First-principles data

Q: What does r2SCAN give for Si on Al's site next to Si on Al's site in wurtzite AlN (P63mc) (charge 0, C1 but nearly Cs symmetry, local vibrational mode: the 2nd highest of 2, mostly of atoms other than the defect's Si and Si, in a phonon gap)?
A: The kinetic energy distribution (KED) fraction for the most strongly contributing of 3 N atoms located 1.80 Å from the defect Si is 0.37, the fractional contribution to the mode's kinetic energy from the 2nd largest contributor of 3 nitrogen atoms 1.80 Å from the defect's silicon is 0.09, the modal KE fraction on the defect Si with the larger d$_{min}$(Si–N) is 0.05, the mode kinetic energy fraction on N at 1.80 Å from the defect Si atom (3rd highest value among 3 such neighbors) is 0.04 and the fractional contribution to the kinetic energy of the mode from one nitrogen atom located 1.79 Å from the defect silicon is 0.03.

Q: What does r2SCAN give for Cl on S's site next to N on S's site in 2H-MoS2 (P63/mmc) (2H polytype, at the measured lattice, charge -1, Cs symmetry, local vibrational mode: the highest of 4)?
A: The fractional contribution of the defect's nitrogen atom to the kinetic energy of the mode is 0.93, the fraction of the mode's kinetic energy on a Mo atom 1.96 Å from the defect's N atom is 0.04 and the inclination to the c axis of the motion of the nitrogen atom in the defect is 85 °.

Task: estimate the r2SCAN result for a defect pair of an aluminum atom occupying a zinc lattice site and a nitrogen atom occupying a selenium lattice site in sphalerite ZnSe (charge 0, C3v symmetry, local vibrational mode: the 3rd highest of 4).
Answer: fractional contribution of the defect's aluminum atom to the kinetic energy of the mode 0.57, fractional contribution of the defect's nitrogen atom to the kinetic energy of the mode 0.17, largest single-atom fractional contribution to the mode kinetic energy among the 3 Zn neighbors 2.03 Å away from the N of the defect 0.06, mode KE fraction on one Zn at 2.03 Å from defect N (2nd highest of 3 values) 0.06, fraction of the mode's kinetic energy on a Zn atom 2.03 Å from the defect's N atom (3rd largest fraction among 3 such atoms) 0.06 and largest single-atom fractional contribution to the mode kinetic energy among the 3 Se neighbors 2.49 Å away from the Al of the defect 0.03

Task: estimate the r2SCAN result for a defect pair of a hafnium atom occupying a lanthanum lattice site and hydrogen at an interstitial site in hexagonal La$_{2}$O$_{3}$ (No. 164) (charge +2, C1 symmetry, local vibrational mode: the highest of 3 found about its light atoms, mainly a stretch of O-H).
Answer: fractional contribution of the defect's hydrogen atom to the kinetic energy of the mode 0.94, fractional contribution to the kinetic energy of the mode from one oxygen atom located 0.99 Å from the defect hydrogen 0.06 and inclination to the c axis of the motion of the hydrogen atom in the defect 52 °

Task: estimate the r2SCAN result for a defect pair of a silicon atom occupying a gallium lattice site and a zinc atom occupying a gallium lattice site in wurtzite GaN (No. 186) (charge 0, C1 symmetry, local vibrational mode: the 4th highest of 8, mainly a stretch of N-Si) (remark: may lie within the host's longitudinal optical band).
Answer: fractional contribution to the kinetic energy of the mode from one nitrogen atom located 1.79 Å from the defect silicon 0.50 and fractional contribution of the defect's silicon atom to the kinetic energy of the mode 0.17

Task: estimate the r2SCAN result for a defect pair of a substitutional platinum dopant and lithium at an interstitial site in diamond cubic Si (charge 0, Cs but nearly C3v symmetry, local vibrational mode: the only one) (remark: the ground state's spin is unsure; may depend on the cell's size and k-points).
Answer: kinetic energy fraction of the mode localized on the larger contributor of the 2 Si neighbors at 2.44 Å from the defect Li 0.25, fractional contribution of the defect's lithium atom to the kinetic energy of the mode 0.17, fraction of the mode's kinetic energy on a Si atom 2.44 Å from the defect's Li atom (smaller fraction of 2 such atoms) 0.15, kinetic energy fraction of the mode localized on a Si atom near the defect 0.10 and fraction of the mode's kinetic energy on a Si atom 2.70 Å from the defect's Li atom 0.02

Q: What does r2SCAN give for a defect pair of a carbon atom occupying an aluminum lattice site and a carbon atom occupying an aluminum lattice site in alpha-Al$_{2}$O$_{3}$ (charge -2, Ci symmetry, local vibrational mode: the 5th highest of 5)?
A: The mode kinetic energy fraction on O at 1.42 Å from the defect C atom (higher value of 2 such neighbors) is 0.03 and the KE(O)/KE(mode) for O at 1.42 Å from defect C (lower ratio of 2 such atoms) is 0.03.

Task: estimate the r2SCAN result for Be on Ga's site next to Te on As's site in CuAu-I ordered InGaAs2 (P-4m2) (In and Ga in alternate (001) planes (the real alloy is mostly random), charge 0, Cs symmetry, local vibrational mode: the 3rd highest of 3).
Answer: fractional contribution of the defect's beryllium atom to the kinetic energy of the mode 0.93 and inclination to the c axis of the motion of the beryllium atom in the defect 51 °

Q: What does r2SCAN give for a vacancy of O next to interstitial H in cubic Y2O3 (Ia-3) (charge -1, C1 symmetry, local vibrational mode: the 3rd highest of 3)?
A: The fractional contribution of the defect's hydrogen atom to the kinetic energy of the mode is 0.96 and the angle between ⟨111⟩ and the displacement of the defect H atom is 5 °.

Q: What does r2SCAN give for a defect pair of silicon on the carbon site and a titanium atom occupying a silicon lattice site in 4H-SiC (4H polytype, charge +3, Cs symmetry, local vibrational mode: the 6th highest of 6, mostly of atoms other than the defect's Si, in a phonon gap) (remark: the ground state's spin is unsure)?
A: The proportion of the vibrational mode's kinetic energy localised on one silicon atom 2.45 Å from the defect's silicon is 0.02.

Task: estimate the r2SCAN result for C on O's site next to Hf on Zr's site in monoclinic ZrO2 (P21/c) (charge +4, at a 3-fold site of O, C1 symmetry, local vibrational mode: the 3rd highest of 3) (remark: the structure may be metastable in r2SCAN; may lie within the host's longitudinal optical band).
Answer: fractional contribution to the kinetic energy of the mode from one oxygen atom located 1.32 Å from the defect carbon 0.43, fractional contribution to the kinetic energy of the mode from one oxygen atom located 1.30 Å from the defect carbon 0.39 and fractional contribution of the defect's carbon atom to the kinetic energy of the mode 0.14

Q: What does r2SCAN give for C on As's site next to a vacancy of B in cubic BAs (F-43m) (charge 0, C3v symmetry, local vibrational mode: the highest of 5, 2-fold degenerate) (remark: another spin is lower in r2SCAN)?
A: The fractional contribution of the defect's carbon atom to the kinetic energy of the mode is 0.59, the largest single-atom fractional contribution to the mode kinetic energy among the 3 B neighbors 1.62 Å away from the C of the defect is 0.13, the mode KE fraction on one B at 1.62 Å from defect C (2nd highest of 3 values) is 0.13 and the fraction of the mode's kinetic energy on a B atom 1.62 Å from the defect's C atom (3rd largest fraction among 3 such atoms) is 0.13.

Q: What does r2SCAN give for La on Hf's site next to interstitial H in HfZrO4 (Pc) (polar orthorhombic phase, Hf and Zr in alternate (001) planes, charge -2, C1 symmetry, local vibrational mode: the 2nd highest of 3)?
A: The fractional contribution of the defect's hydrogen atom to the kinetic energy of the mode is 0.95 and the fractional contribution to the kinetic energy of the mode from one oxygen atom located 2.27 Å from the defect hydrogen is 0.03.

Task: estimate the r2SCAN result for a defect pair of a phosphorus atom occupying a tellurium lattice site and a phosphorus atom occupying a tellurium lattice site in zinc-blende CdTe (No. 216) (charge +2, C1 symmetry, local vibrational mode: the 7th highest of 7 found about its light atoms) (remark: may lie within the host's longitudinal optical band).
Answer: kinetic energy fraction of the mode localized on a Te atom near the defect 0.20, fraction of the mode's kinetic energy on a Cd atom 2.55 Å from the defect's P atom 0.19, kinetic energy fraction of the mode localized on the larger contributor of the 2 Cd neighbors at 2.60 Å from the defect P 0.09, KE(P)/KE(mode) for one of the defect's two P atoms 0.07, mode kinetic energy fraction on the second of the defect's two P atoms 0.07 and fraction of the mode's kinetic energy on a Cd atom 2.51 Å from the defect's P atom 0.06

Task: estimate the r2SCAN result for a defect pair of a carbon atom occupying an oxygen lattice site and hydrogen at an interstitial site in HfO$_{2}$ (No. 29) (charge +1, at a 3-fold site of O, C1 symmetry, local vibrational mode: the 4th highest of 4, a bend or wag of H across its bond to C) (remark: may lie within the host's longitudinal optical band).
Answer: fractional contribution of the defect's hydrogen atom to the kinetic energy of the mode 0.42 and fractional contribution of the defect's carbon atom to the kinetic energy of the mode 0.41

Task: estimate the r2SCAN result for a defect pair of a magnesium atom occupying a titanium lattice site and a nitrogen atom occupying an oxygen lattice site in anatase TiO$_{2}$ (charge 0, C1 symmetry, local vibrational mode: the only one, mainly a stretch of O-N).
Answer: fractional contribution to the kinetic energy of the mode from one oxygen atom located 1.37 Å from the defect nitrogen 0.50, fractional contribution of the defect's nitrogen atom to the kinetic energy of the mode 0.49 and inclination to the c axis of the motion of the nitrogen atom in the defect 49 °

Task: estimate the r2SCAN result for a defect pair of a phosphorus vacancy defect and hydrogen at an interstitial site in cubic InP (No. 216) (charge +2, C3v symmetry, local vibrational mode: the 2nd highest of 2, a bend or wag of H across its bond to In, 2-fold degenerate).
Answer: fractional contribution of the defect's hydrogen atom to the kinetic energy of the mode 0.91

Q: What does r2SCAN give for O on As's site next to interstitial H in zinc-blende GaAs (F-43m) (charge +2, Cs symmetry, local vibrational mode: the 2nd highest of 5, a bend or wag of H across its bond to O)?
A: The fractional contribution of the defect's hydrogen atom to the kinetic energy of the mode is 0.95, the fractional contribution of the defect's oxygen atom to the kinetic energy of the mode is 0.04 and the angle between ⟨110⟩ and the displacement of the defect H atom is 0 °.

Task: estimate the r2SCAN result for a beryllium atom occupying an indium lattice site in bixbyite In$_{2}$O$_{3}$ (charge -1, C1 symmetry, local vibrational mode: the 3rd highest of 3 found about its light atoms, mostly of atoms other than the defect's Be, in a phonon gap).
Answer: fractional contribution to the kinetic energy of the mode from one oxygen atom located 1.66 Å from the defect beryllium 0.36, fractional contribution to the kinetic energy of the mode from one oxygen atom located 1.62 Å from the defect beryllium 0.12, fractional contribution to the kinetic energy of the mode from one oxygen atom located 1.60 Å from the defect beryllium 0.10, squared amplitude of the normalized mass-weighted eigenvector on a nearby O atom (larger value of 2 such atoms) 0.06, fractional contribution of the defect's beryllium atom to the kinetic energy of the mode 0.06 and fraction of the mode's kinetic energy on a nearby O atom (smaller contribution of 2 such atoms) 0.04

Q: What does r2SCAN give for a defect pair of a nitrogen atom occupying a phosphorus lattice site and an oxygen atom occupying a phosphorus lattice site in cubic GaP (charge +1, Cs symmetry, local vibrational mode: the 3rd highest of 6, shared by the defect's N and O)?
A: The fractional contribution of the defect's nitrogen atom to the kinetic energy of the mode is 0.67, the fractional contribution of the defect's oxygen atom to the kinetic energy of the mode is 0.18 and the angle between ⟨111⟩ and the displacement of the defect N atom is 0 °.

Task: estimate the r2SCAN result for a defect pair of a fluorine atom occupying an oxygen lattice site and a hafnium vacancy defect in zircon-type HfSiO$_{4}$ (charge -1, C1 symmetry, local vibrational mode: the 3rd highest of 3 found about its light atoms, in a phonon gap) (remark: may lie within the host's longitudinal optical band).
Answer: modal KE fraction (O neighbor, 1.49 Å from defect O) 0.38, kinetic energy fraction of the mode localized on a Si atom near the defect 0.28 and fractional contribution of the defect's oxygen atom to the kinetic energy of the mode 0.19

Task: estimate the r2SCAN result for a defect pair of a silicon atom occupying a gallium lattice site and a titanium atom occupying a gallium lattice site in β-Ga$_{2}$O$_{3}$ (No. 12) (charge +1, at a 4-fold site of Ga and a 6-fold site of Ga, Cs symmetry, local vibrational mode: the highest of 4).
Answer: fractional contribution of the defect's silicon atom to the kinetic energy of the mode 0.41, mode kinetic energy fraction on O at 1.65 Å from the defect Si atom (higher value of 2 such neighbors) 0.28 and KE(O)/KE(mode) for O at 1.65 Å from defect Si (lower ratio of 2 such atoms) 0.25

Q: What does r2SCAN give for Sn on C's site next to interstitial C in C (Fd-3m) (charge -1, Cs symmetry, local vibrational mode: the highest of 5 found about its light atoms, mainly a stretch of C-C) (remark: the defect has a further local mode, which wasn't calculated)?
A: The fractional contribution of the defect's carbon atom to the kinetic energy of the mode is 0.53, the proportion of the vibrational mode's kinetic energy localised on one carbon atom 1.32 Å from the defect's carbon is 0.41, the proportion of the vibrational mode's kinetic energy localised on one carbon atom 1.37 Å from the defect's carbon is 0.05 and the angle between ⟨100⟩ and the displacement of the defect C atom is 25 °.

Task: estimate the r2SCAN result for a defect pair of a substitutional aluminum dopant and a substitutional bismuth dopant in diamond-cubic Ge (at the measured lattice, charge 0, C3v symmetry, local vibrational mode: the highest of 2, 2-fold degenerate).
Answer: fractional contribution of the defect's aluminum atom to the kinetic energy of the mode 0.77, largest single-atom fractional contribution to the mode kinetic energy among the 3 Ge neighbors 2.42 Å away from the Al of the defect 0.07, mode KE fraction on one Ge at 2.42 Å from defect Al (2nd highest of 3 values) 0.07 and fraction of the mode's kinetic energy on a Ge atom 2.42 Å from the defect's Al atom (3rd largest fraction among 3 such atoms) 0.07

Q: What does r2SCAN give for a defect pair of a germanium vacancy defect and hydrogen at an interstitial site in quartz-type GeO$_{2}$ (charge -3, C1 symmetry, local vibrational mode: the 3rd highest of 3, mostly of atoms other than the defect's H, in a phonon gap)?
A: The fractional contribution to the kinetic energy of the mode from one oxygen atom located 1.05 Å from the defect hydrogen is 0.69, the kinetic energy fraction of the mode localized on a Ge atom near the defect is 0.15 and the kinetic energy fraction of the mode localized on an O atom near the defect is 0.07.

Task: estimate the r2SCAN result for a defect pair of a calcium vacancy defect and hydrogen at an interstitial site in fluorite CaF$_{2}$ (charge -1, C2v symmetry, local vibrational mode: the 3rd highest of 4, a bend or wag of H across its bonds to F and F).
Answer: fractional contribution of the defect's hydrogen atom to the kinetic energy of the mode 0.96 and angle between ⟨110⟩ and the displacement of the defect H atom 1 °

Task: estimate the r2SCAN result for a defect pair of a carbon atom occupying an arsenic lattice site and a tellurium atom occupying an arsenic lattice site in zinc-blende AlAs (No. 216) (charge 0, Cs symmetry, local vibrational mode: the 9th highest of 13 found about its light atoms, mostly of atoms other than the defect's C, in a phonon gap) (remark: further local modes may be missing).
Answer: kinetic energy distribution (KED) fraction for the most strongly contributing of 3 Al atoms located 2.03 Å from the defect C 0.26, fractional contribution to the mode's kinetic energy from the 2nd largest contributor of 3 aluminum atoms 2.03 Å from the defect's carbon 0.23, mode kinetic energy fraction on Al at 2.03 Å from the defect C atom (3rd highest value among 3 such neighbors) 0.10, fractional contribution to the kinetic energy of the mode from one aluminum atom located 2.00 Å from the defect carbon 0.09 and kinetic energy fraction of the mode localized on an Al atom near the defect 0.03

Q: What does r2SCAN give for B on Ge's site next to interstitial O in zinc-blende SiGe (F-43m) (an ordered alloy, charge -1, Cs symmetry, local vibrational mode: the highest of 11, shared by the defect's B and O)?
A: The fractional contribution of the defect's oxygen atom to the kinetic energy of the mode is 0.71, the fractional contribution of the defect's boron atom to the kinetic energy of the mode is 0.21, the fraction of the mode's kinetic energy on a Si atom 1.59 Å from the defect's O atom is 0.09 and the angle between ⟨111⟩ and the displacement of the defect O atom is 0 °.

Task: estimate the r2SCAN result for a defect pair of a gallium atom occupying a zinc lattice site and a sodium atom occupying a zinc lattice site in wurtzite ZnO (No. 186) (charge 0, C1 symmetry, local vibrational mode: the 3rd highest of 3 found about its light atoms, mostly of atoms other than the defect's Na) (remark: the defect has a further local mode, which wasn't calculated; may lie within the host's longitudinal optical band).
Answer: fractional contribution to the kinetic energy of the mode from one oxygen atom located 2.19 Å from the defect sodium 0.26, fractional contribution to the kinetic energy of the mode from one oxygen atom located 2.16 Å from the defect sodium 0.21, squared amplitude of the normalized mass-weighted eigenvector on a nearby O atom (larger value of 2 such atoms) 0.06, fraction of the mode's kinetic energy on a nearby O atom (smaller contribution of 2 such atoms) 0.05, fractional contribution to the kinetic energy of the mode from one oxygen atom located 2.17 Å from the defect sodium 0.03 and kinetic energy fraction of the mode localized on a Ga atom near the defect 0.02